Computed values

1. arsenic at the Σ3 (111)[1-10] symmetric tilt grain boundary in fcc copper, most energetically favourable site, 1 impurity atom per 0.66 nm²: r²SCAN shortest As-Cu distance from the solute 2.56 Å, Bader partial charge of the As impurity atom -0.38 e, V_Vor(As solute) 11.9 Å³
2. interstitial H in amorphous In-Ga-Mg oxide (In:Ga:Mg = 1:1:1), mean over sites: DD-PBE0 + transition-state theory with r2SCAN prefactors (remark: a learned potential made the glass; not checked against measurements) order of magnitude (log10) of the per-second rate at which the proton moves to another O by its lowest-barrier hop at 100 °C, charge state +1 4.1, order of magnitude (log10) of the per-second rate at which the proton moves to another O by its lowest-barrier hop at 250 °C, charge state +1 6.7, order of magnitude (log10) of the per-second rate at which the proton moves to another O by its lowest-barrier hop at 400 °C, charge state +1 8.1
3. amorphous In-Zn oxide (In:Zn = 1:3), O atom (bonded to 1 In and 3 Zn; 3.77 Å from the defect) at two interstitial H from a split H2 (charge 0; as one H on metal and a hydroxyl; the metals nearest to either H are Zn at 1.6 Å, Zn at 1.7 Å, Zn at 2.5 Å, Zn at 2.5 Å and In at 2.7 Å): r²SCAN (remark: not checked against measurements; a learned potential made the glass; includes a lasting rearrangement of the glass; with the core hole its sign may differ) ΔEB(O 1s, initial state) with respect to the pristine-film O average -0.08 eV, ΔEB(O 1s, initial state) with respect to the same site in the defect-free cell -0.07 eV
4. Pd2Si (No. 189), one C atom captured by the Si monovacancy, lowest-energy Si site, C coordinated to 6 Pd: r2SCAN+rVV10 on rescaled r2SCAN geometries (remark: not checked against measurements) interstitial C–vacancy binding energy without zero-point correction (positive = attractive) 0.74 eV, trapping energy of interstitial carbon at the vacancy (positive if trapping is favourable, including r2SCAN zero-point energy) 0.77 eV
5. near-interface V_In at the cation-terminated In0.5Ga0.5As(001)/Al2O3 interface, 6.4 Å into the In0.5Ga0.5As from interface 2, the lower cation-terminated (001) face of In0.5Ga0.5As against Al2O3, at a site bonded to 4 As: HSE (remark: one site in one model; this method missed its lab check) spacing of the (q/q−1) and (q+1/q) charge transition levels, U_eff = ε(q/q−1) − ε(q+1/q), at q = -2 0.35 eV
6. bilayer of GaSe-type GaInS2 (S-In-Ga-S from the bottom) on HfSe2 midway between AbC AbbA and AbC BccB stacking, anion positions in capital letters, lowest plane first, strained to remove the lattice mismatch: HSE06-D3(BJ) on r2SCAN+rVV10 geometries (remark: not checked against measurements) electrostatic potential step Δφ across the slab (vacuum above minus below) 389.3 mV
7. bare AlN(10-10), ordered monolayer of the amine C18H39N (R-NH2 → RNH2*, R = octadecyl): BEEF-vdW on rev-vdW-DF2 geometries (remark: not checked against measurements; a small difference, which magnifies errors; at one density or more, protons moved, so the layer isn't quite the equation's product) ΔE per added molecule (2.59 → 3.24 molecules/nm², ΔE < 0 favorable) -3.2 eV, ΔE per added molecule (3.24 → 4.32 molecules/nm², ΔE < 0 favorable) -2.5 eV
8. bare hexagonal La2O3(0001), S atom (in SH; bonded to H, and to 3 La of the surface) of reacted H2S (split into SH (on La) and H (on O)), coverage 0.83 per nm²: r2SCAN ΔSCF on r2SCAN+rVV10 geometries (remark: not checked against measurements; other products may be lower) S 2p3/2 initial-state shift vs. S bound to 2 H in H2S(g) -1.64 eV
9. individual Sb atom on an uncovered InAs(110) substrate: transition-state theory on rev-vdW-DF2 with r2SCAN+rVV10's prefactor (remark: the same calculation in r2SCAN+rVV10 missed its lab check on barriers; the prefactor is assumed, and may be tenfold off) hopping rate per path in the easiest direction at 25 °C 4.1e+08 s⁻¹, hopping rate per path in the easiest direction at 100 °C 2.5e+09 s⁻¹, hopping rate per path in the easiest direction at 250 °C 1.9e+10 s⁻¹, hopping rate per path in the easiest direction at 400 °C 5.8e+10 s⁻¹
10. In-Zn-O in the amorphous phase (In:Zn at. ratio 1:5), O atom (bonded to 4 Zn at 1.96 to 2.16 Å), defect-free quenched configuration #4: HSE06 on r2SCAN geometries (remark: such values missed their lab check; a learned potential made the glass) ¹⁷O quadrupole coupling constant (C_Q) 2.39 MHz
11. Ge impurity at the Σ5 (310)[001] symmetric tilt grain boundary in face-centered cubic Rh, area per solute atom of 0.91 nm²: RPBE (remark: only its sign in r2SCAN was checked against measurements) change in Griffith work of interfacial separation per solute atom (Rice-Wang, negative if embrittling), solute kept at the site where cleavage finds it -0.76 eV
12. near-interface oxygen vacancy in the Al2O3/In-terminated InP(001) stack, 3.5 Å into the amorphous Al2O3 from interface 1, the upper cation-terminated (001) face of InP against Al2O3, at a site bonded to 3 Al: TASK (remark: one site in one model; includes a wider rearrangement of the stack; a lower structure may be missing; the same calculation in HSE06 missed its lab check) E(+2/0) − EV, with EV of InP 1.70 eV